Simulation summary

With GGA-PBEsol, we obtain for Cd8O2SeS5 [Pm] a direction-averaged hole mass mh (harmonic mean) of 0.248 m_e and a mixing enthalpy with respect to Pmn21 Cd4OS3 and Pmn21 Cd4OSe3 of 0.184 meV atom⁻¹.
With r2SCAN+D4+SOC, we obtain for a sheet of MgBrAt [C2/m] (1 layer) a direction-averaged hole mass mh (harmonic mean) of 0.460 m_e.
With GGA-PBEsol, we obtain for tetragonal MgAlGaSnAs4 [#82] a direction-averaged hole mass mh (harmonic mean) of 0.139 m_e, a GH of 28.83 GPa, an E_Hill of 74.66 GPa, a highest Γ-point phonon frequency of the simulation cell of 331.3 cm^-1, a mixing enthalpy with respect to I-42m MgGa2SnAs4 and I-42m MgAl2SnAs4 of 1.174 meV atom⁻¹ and an isotropic Poisson ratio (VRH) of 0.295.
Calculations on orthorhombic CsRb3Br4F4 [#38] with GGA-PBEsol (remark: doubtful) yield a direction-averaged hole mass mh (harmonic mean) of 2.416 m_e.
With WC, we obtain for orthorhombic Li3TaNb2Co3Al3 [#44] (remark: doubtful) a direction-averaged hole mass mh (harmonic mean) of 0.384 m_e.
With LDA, we obtain for a 2D slab of monoclinic Mo3S3SeTe2 [#8] (layer count 2) a direction-averaged hole mass mh (harmonic mean) of 2.685 m_e.
Calculations on monoclinic Sn4SeSTe2 [#6] with SCAN+rVV10 yield a direction-averaged hole mass mh (harmonic mean) of 0.288 m_e and a mixing enthalpy with respect to Pmc21 Sn2STe and Pmc21 Sn2SeTe of 0.977 meV atom⁻¹.
With GGA-PBEsol, we obtain for monoclinic Mg4Zn2Cd2TeSSe6 [#8] a direction-averaged hole mass mh (harmonic mean) of 0.790 m_e and a mixing enthalpy with respect to Cm Mg2ZnCdSSe3 and Cm Mg2ZnCdTeSe3 of 1.589 meV atom⁻¹.
Calculations on ScGaO3 [P63cm] with GGA-PBEsol yield a direction-averaged hole mass mh (harmonic mean) of 2.142 m_e.
Calculations on tetragonal barium thioaluminate [#97] with PBEsol+D3(BJ) yield a direction-averaged hole mass mh (harmonic mean) of 1.635 m_e.
Calculations on trigonal Sr2CaO3 [#164] with r2SCAN+D4 yield a direction-averaged hole mass mh (harmonic mean) of 0.892 m_e.
Calculations on AlGa4N3As2 [P1] with GGA-PBEsol (remark: doubtful) yield a direction-averaged hole mass mh (harmonic mean) of 1.471 m_e.
With r²SCAN, we obtain for Sr4MgZnSbAs3 [Cm] a direction-averaged hole mass mh (harmonic mean) of 0.371 m_e and a mixing enthalpy with respect to Cm Sr4MgZnSb4 and Cm Sr4MgZnAs4 of 8.736 meV atom⁻¹.
Calculations on rhombohedral Pb2Cd2SnSe5 [#166] with mBEEF yield a direction-averaged hole mass mh (harmonic mean) of 0.476 m_e.
Calculations on cubic Ag3InTiSe4 [#215] with r²SCAN yield a direction-averaged hole mass mh (harmonic mean) of 0.629 m_e.
With vdW-DF2, we obtain for trigonal AlGaSi2O6 [#157] a direction-averaged hole mass mh (harmonic mean) of 0.695 m_e.